{"compound": "the gas-phase oxidative addition RhCl(PF3) + HF → RhHClF(PF3)", "method": "transition-state theory with Eckart tunneling on r2SCAN-D4//ωB97X-D3(BJ)", "remark": "the same calculation in ωB97M-V missed its lab check on rates; needs a change of spin, so may be far slower; another path, which needs no crossing of spins, may set the rate; may be far slower at low pressure", "decadic logarithm of the infinite-pressure rate coefficient in cm³ s⁻¹ molecule⁻¹ for the singlet route at 100 °C": -11.2, "decadic logarithm of the infinite-pressure rate coefficient in cm³ s⁻¹ molecule⁻¹ for the singlet route at 200 °C": -11.6, "decadic logarithm of the infinite-pressure rate coefficient in cm³ s⁻¹ molecule⁻¹ for the singlet route at 300 °C": -11.8, "decadic logarithm of the infinite-pressure rate coefficient in cm³ s⁻¹ molecule⁻¹ for the singlet route at 400 °C": -12.0}
{"compound": "bimolecular oxidative-addition reaction between Rh(CH2CHCH2)(CO)(g) and HF(g) producing RhH(CH2CHCH2)F(CO)(g)", "method": "PBE0-D3(BJ)//ωB97X-D3(BJ)", "remark": "the same calculation in ωB97M-V missed its lab check on activation energies", "ΔH‡(298 K) relative to separated reactants on the singlet surface [kJ/mol]": 35.8}
{"compound": "a bilayer of GaSe-type Ga2SSe (S-Ga-Ga-Se from the bottom) on GaSe in AbbA CbbC stacking", "system": "sites lettered from the bottom, anions in capitals, strained to a common lattice", "method": "HSE06-D3(BJ) on r2SCAN+rVV10 geometries", "remark": "not checked against measurements; sensitive to the layer spacing, which this method didn't relax", "energy relative to AbbA BaaB stacking [meV per unit cell]": -4.57}
{"compound": "α-Al2O3 (0001) (hydroxylated, bridging OH: 15.3 nm⁻²)", "system": "Zn atom (bonded to 3 O of the surface) of the adsorbed product of the step O-H* + O-ZnEt* → (O)2Zn* + C2H6 (earlier: ZnEt2 binds at O-H and loses Et as C2H6), coverage 0.73 per nm²", "method": "r2SCAN+rVV10", "remark": "the product may have lower forms", "shortest Zn(adsorbate)–O(surface) bond length [Å]": 1.79, "maximum bond length r_max(Zn–O_surf) [Å]": 1.93, "perpendicular height above the outermost heavy atom of the adsorbate-free substrate [Å]": 0.3}
{"compound": "free-standing ZrO2 slab (parent phase: monoclinic P21/c, orientation: (001), cation layers: 6)", "system": "2×1 cell, bare, doped with 1 La for Zr and 1 F for O per 54 Å² cell, dopants in the middle layers", "method": "one-shot HSE06 on r2SCAN+rVV10 orbitals and geometries", "remark": "not checked against measurements; the k-mesh can miss a band edge", "ionization energy averaged over both surfaces [eV]": 8.87, "electron affinity E_vac − EC (avg. of both sides) [eV]": 3.38, "calculated E_gap (counting any surface states) [eV]": 5.5}
{"compound": "wurtzite GaN with As on 4.17% of the anion sites", "system": "stress-free, Ga48N46As2 cell", "method": "r2SCAN+rVV10", "ECN of Ga": 3.9, "mean bond length around Ga [Å]": 1.956, "ECN of N": 4.0, "mean bond length around N [Å]": 1.952, "ECN of As": 4.1, "mean bond length around As [Å]": 2.298}
{"compound": "amorphous phase of TiSi2O6", "system": "one CO2 molecule, at one cell's lowest site, centred 3.05 Å from the nearest atom of the undisturbed glass, closest contact O to O 3.04 Å", "method": "r2SCAN+rVV10", "remark": "not checked against measurements; a learned potential made the glass; for the intact gas, which may also react with the glass", "solution energy (relative to the free gas, negative if bound) [eV]": -0.52, "zero-point energy correction to the solution energy [eV]": 0.02}
{"compound": "zinc-blende GaAs", "system": "defect pair of a sulfur-for-arsenic substitution and an interstitial hydrogen atom, net spin 0 μB at charge +2 and 1 μB at charge +1, in a metastable form at charge +2", "method": "hybrid DFT (HSE06)", "remark": "one charge is never the lowest (negative U); the pair isn't bound at some charges; such values missed their lab check", "relaxation energy in charge state +2, from the equilibrium geometry of charge state +1 [eV]": 0.84, "Huang–Rhys S of the final charge state +2 after a vertical transition at the geometry of charge state +1": 30, "effective vibrational energy ħΩ of the charge +2 state along the +2/+1 configuration coordinate [meV]": 28, "relaxation energy in charge state +1, from the equilibrium geometry of charge state +2 [eV]": 0.56, "Huang–Rhys S of the final charge state +1 after a vertical transition at the geometry of charge state +2": 23, "effective vibrational energy ħΩ of the charge +1 state along the +2/+1 configuration coordinate [meV]": 24}